Simulation summary

When Mn6NiBi2 (space group P-62m, hexagonal) is calculated with DFT (r2SCAN) (remark: not the ground state; doubtful: it relaxed to a cell whose proportions differ from the given one's by over 8%), the formation energy is 0.07 eV atom⁻¹.
When ordered BaSi1.5Ge0.5 (space group Imm2, orthorhombic) is calculated with DFT-LDA (remark: doubtful: it includes the strain energy of another functional's geometry), the formation energy is -0.43 eV atom⁻¹.
When YHfNO2 (space group I212121) is calculated with MS2 (remark: doubtful: it includes the strain energy of another functional's geometry), the formation energy is -2.86 eV atom⁻¹.
We ran WC on AgCuSe2 (space group P21/c, monoclinic) (remark: doubtful: it includes the strain energy of another functional's geometry) and found that its formation energy is -0.06 eV atom⁻¹.
When SrHfP2O8 (space group P-3m1, trigonal) is calculated with LAK, the formation energy is -3.17 eV atom⁻¹.
When Zr7Mo (space group P4/mmm, tetragonal) is calculated with SevenNet-0 (machine-learned potential), the formation energy is -0.01 eV atom⁻¹.
When SnGe2O4 (space group Pmc21, orthorhombic) is calculated with DFT (PBEsol), the formation energy is -1.49 eV atom⁻¹.
When Al5N2PAs2 (space group R3m, rhombohedral) is calculated with MS0 (remark: doubtful: it includes the strain energy of another functional's geometry), the formation energy is -0.62 eV atom⁻¹.
We ran PET-OMat-S (machine-learned potential) on Li2MnSnSe4 (space group I-4, tetragonal) and found that its formation energy is -0.76 eV atom⁻¹.
When Hf2RuGe (space group P21/m, monoclinic) is calculated with DFT (r2SCAN), the formation energy is -0.66 eV atom⁻¹.
We ran MS2 on Ca2Pd3As (space group R-3m, rhombohedral) (remark: doubtful: it includes the strain energy of another functional's geometry) and found that its formation energy is -0.75 eV atom⁻¹.
We ran r²SCAN+D3(BJ)-ATM on TiGa7 (space group Fm-3m) and found that its formation energy is -0.05 eV atom⁻¹.
We ran MACE-MPA-0 (machine-learned potential) on Mg3Sn3Se2Te4 (space group C2/m) and found that its formation energy is -0.62 eV atom⁻¹.
We ran r²SCAN+SOC on Ca2Cu2BiSb (space group P-4m2, tetragonal) and found that its formation energy is -0.62 eV atom⁻¹.
We ran DFT (PBEsol) on FeIrPt6 (space group I4/mmm, tetragonal) and found that its formation energy is -0.09 eV atom⁻¹.
When WMo2S3Se3 (space group Cm, monoclinic) is calculated with HSE06+D3(BJ), the formation energy is -0.89 eV atom⁻¹.
When TlAlPo2 (space group I4/mcm, tetragonal) is calculated with DFT (r2SCAN), the formation energy is -0.37 eV atom⁻¹.
When Fr2PtF5 (space group P4/mmm, tetragonal) is calculated with r²SCAN+rVV10 (remark: doubtful: it includes the strain energy of another functional's geometry), the formation energy is -2.30 eV atom⁻¹.
We ran hybrid DFT (HSE06) on In5C3As (space group P63mc, hexagonal) (remark: doubtful: it includes the strain energy of another functional's geometry) and found that its formation energy is 0.77 eV atom⁻¹.
When Li2WF6 (space group P312, trigonal) is calculated with DFT-LDA (remark: doubtful: it includes the strain energy of another functional's geometry), the formation energy is -2.73 eV atom⁻¹.
When Rh2HgGa (space group P42/mmc) is calculated with DFT (r2SCAN) (remark: doubtful), the formation energy is -0.27 eV atom⁻¹.
We ran DFT (r2SCAN) on TaV2Ni6Mg3 (space group Cmmm, orthorhombic) and found that its formation energy is -0.12 eV atom⁻¹.
We ran DFT (r2SCAN) on MgY2Ni4Ge3 (space group P-4m2, tetragonal) and found that its formation energy is -0.65 eV atom⁻¹.
When Rb4OsO4 (space group C2/m) is calculated with DFT (r2SCAN), the formation energy is -1.42 eV atom⁻¹.
We ran DFT (r2SCAN) on NbMoAlC (space group P-3m1, trigonal) and found that its formation energy is -0.42 eV atom⁻¹.
We ran rev-vdW-DF2 on TiPt2S3Se3 (space group Cm, monoclinic) and found that its formation energy is -0.68 eV atom⁻¹.
When Mg3Pt3Ga2 (space group Immm, orthorhombic) is calculated with DFT (PBEsol), the formation energy is -0.66 eV atom⁻¹.
When CoPtSe4 (space group P1, triclinic) is calculated with DFT (r2SCAN) (remark: doubtful: it includes the strain energy of another functional's geometry), the formation energy is -0.37 eV atom⁻¹.
When ordered Ga0.875Al0.125S (space group P3m1, trigonal) is calculated with optB88-vdW (remark: doubtful: it includes the strain energy of another functional's geometry), the formation energy is -0.81 eV atom⁻¹.
We ran MACE-MPA-0 (machine-learned potential) on Mn2Ge (space group P-62m, hexagonal) (remark: doubtful: it relaxed to a cell whose proportions differ from the given one's by over 8%) and found that its formation energy is -0.10 eV atom⁻¹.
When Cu2InSeS2 (space group Cc, monoclinic) is calculated with DFT (r2SCAN), the formation energy is -0.51 eV atom⁻¹.
We ran DFT (PBEsol) on Pu4CeCo3 (space group I4/mcm) (remark: doubtful) and found that its formation energy is -0.13 eV atom⁻¹.